Calculations on a C atom (in C4F6; bonded to 2 C and F) of reacted hexafluorobutadiene (turned into C5H3F6 (with CH3 from the slab, on Si)) on SiO2(101) (α-cristobalite, 4.9 Si–CH3 nm⁻²) (surface coverage 0.61 nm⁻²) with r2SCAN ΔSCF on r2SCAN+rVV10 geometries (remark: its lab check passed, but had no case like this; other products may be lower) yield a core-level C 1s binding energy (from the vacuum level of the adsorbate-free surface, calibrated to one measured line) of 292.59 eV.
With RPBE ΔSCF on r2SCAN+rVV10 geometries, we obtain for a C atom (bonded to H and 2 O) of intact adsorbed HCOOH on uncovered (0001) face of ruthenium (surface coverage 0.99 nm⁻²) (remark: at best metastable, as a reacted form is lower) a core-level C 1s binding energy (from the Fermi level, calibrated to one measured line) of 287.21 eV.
Calculations on a C atom (in C8H10O2Ru; bonded to O and Ru; one of 2 alike) of the adsorbed product of the step Ru(dmbd)(CO)3 → Ru(dmbd)(CO)2* + CO (dmbd = 2,3-dimethylbutadiene) on β-Si3N4(0001) with 6.0 NH2 and 6.0 NH per nm² (coverage 0.67 per nm²) with r2SCAN ΔSCF on r2SCAN+rVV10 geometries (remark: its lab check passed, but had no case like this; the product may have lower forms) yield a core-level C 1s binding energy (from the vacuum level of the adsorbate-free surface, calibrated to one measured line) of 290.45 eV.
With r2SCAN ΔSCF on r2SCAN+rVV10 geometries, we obtain for a C atom (bonded to 3 H and Si, and to Mo of the surface; one of 2 alike) of intact adsorbed SiMe3(NHSiMe3) on bare Mo(110) (coverage 0.89 per nm²) (remark: its lab check passed, but had no case like this) a core-level C 1s binding energy (from the Fermi level, calibrated to one measured line) of 284.08 eV.
Calculations on a C atom (bonded to H and 2 C; one of 4 alike) of intact adsorbed benzotriazole on amorphous HfO2 with 6.7 OH per nm² (coverage 0.84 per nm²) with HSE06 ΔSCF on r2SCAN+rVV10 geometries (remark: its lab check passed, but had no case like this; one small patch, and a learned potential made the glass) yield a core-level C 1s binding energy (from the vacuum level of the adsorbate-free surface, calibrated to one measured line) of 289.91 eV.
With RPBE ΔSCF on r2SCAN+rVV10 geometries, we obtain for a C atom (bonded to 3 H and C) of gaseous tricarbonyl(methylcyclopentadienyl)manganese (Mn(MeCp)(CO)3) (isolated molecule) (remark: its lab check passed, but lacked some of these elements) a core-level C 1s binding energy (from the vacuum level, calibrated to one measured line) of 291.11 eV and a core-level C 1s binding-energy shift (relative to C bonded to 4 H in gaseous CH4) of 0.27 eV.
Calculations on a C atom (in CH3; bonded to 3 H, and to O of the surface) of reacted AlMe2(OiPr) (split into C4H10AlO (on Ir and O) and CH3 (on O)) on (111) surface of iridium with 25% of its fcc hollows occupied by oxygen in a 2×2 superstructure (surface coverage 0.98 nm⁻²) with PBEsol ΔSCF on r2SCAN+rVV10 geometries (remark: its lab check passed, but had no case like this; other products may be lower) yield a core-level C 1s binding energy (from the Fermi level, calibrated to one measured line) of 285.50 eV.
Calculations on a C atom (in C6H16HfN2; bonded to 2 H, N and C; one of 2 alike) of the adsorbed product of the step O-H* + O-Hf(NEtMe)3* → (O)2Hf(NEtMe)2* + HNEtMe (earlier: Hf(NEtMe)4 binds at O-H and loses NEtMe as HNEtMe) on hydroxylated hexagonal La2O3(0001) surface at a coverage of 10.0 OH nm⁻² (surface coverage 0.83 nm⁻²) with PBEsol ΔSCF on r2SCAN+rVV10 geometries (remark: its lab check passed, but had no case like this; one of several forms of this termination; the surface is metastable, as it has a lower form; the product may have lower forms; a little less sure, as it converged slowly) yield a core-level C 1s binding energy (from the vacuum level of the adsorbate-free surface, calibrated to one measured line) of 289.14 eV.